DFT results

- TiSi (Pnma), Pd diffusion by exchange with a vacancy, on Ti's site, paired with a vacancy of Ti, axes b < c < a: r²SCAN (remark: not checked against measurements) solute-vacancy binding energy (positive if they attract) 0.47 eV
- RuTi (Pm-3m), Fe migration by the vacancy mechanism, on Ti's site, paired with a vacancy of Ti: RPBE on r2SCAN geometries (remark: not checked against measurements) solute-vacancy binding energy (positive if they attract) -0.14 eV
- WC (P6̄m2), Pd diffusion by exchange with a vacancy, on C's site, paired with a vacancy of C: r²SCAN (remark: not checked against measurements; the host rearranges differently round the pair and the lone vacancy) solute-vacancy binding energy (positive if they attract) 0.72 eV
- Nb2N (P-31m), Zr migration by the vacancy mechanism, on Nb's site, paired with a vacancy of Nb: PBEsol on r2SCAN geometries (remark: not checked against measurements) solute-vacancy binding energy (positive if they attract) 0.01 eV
- TiSi₂ (Cmcm), Mg diffusion by exchange with a vacancy, on Si's site, paired with a vacancy of Si, axes a < c < b: RPBE on r2SCAN geometries (remark: not checked against measurements) solute-vacancy binding energy (positive if they attract) -0.02 eV
- NbB2 (P6/mmm), Mg migration by the vacancy mechanism, on Nb's site, paired with a vacancy of Nb: PBEsol on r2SCAN geometries (remark: not checked against measurements) solute-vacancy binding energy (positive if they attract) 0.03 eV
- OsAl (Pm3̄m), Ru diffusion by exchange with a vacancy, on Os's site, paired with a vacancy of Os: PBEsol on r2SCAN geometries (remark: not checked against measurements) solute-vacancy binding energy (positive if they attract) 0.03 eV
- NbC (Fm3̄m), Pt diffusion by exchange with a vacancy, on Nb's site, paired with a vacancy of Nb: RPBE on r2SCAN geometries (remark: not checked against measurements; the ideal crystal is unstable in this method) solute-vacancy binding energy (positive if they attract) 0.36 eV
- VN (P6̄m2), Ni diffusion by exchange with a vacancy, on N's site, paired with a vacancy of N: r²SCAN (remark: not checked against measurements) solute-vacancy binding energy (positive if they attract) 0.95 eV
- Ru2Al3 (I4/mmm), Bi migration by the vacancy mechanism, on Al's site, paired with a vacancy of Al: RPBE on r2SCAN geometries (remark: not checked against measurements) solute-vacancy binding energy (positive if they attract) 0.83 eV
- RuSi (Pm3̄m), Sn diffusion by exchange with a vacancy, starting from Sn on Ru's site and a vacancy of Ru, whose lowest pair has Sn moved to Si's site: RPBE on r2SCAN geometries (remark: not checked against measurements; may not be converged with the cell's size; the host rearranges differently round the pair and the lone vacancy) solute-vacancy binding energy (positive if they attract) 0.54 eV
- Ti₂AlC (P6₃/mmc), K diffusion by exchange with a vacancy, on Al's site, paired with a vacancy of Al: RPBE on r2SCAN geometries (remark: not checked against measurements; a structure wasn't relaxed in its final electronic state) solute-vacancy binding energy (positive if they attract) 0.27 eV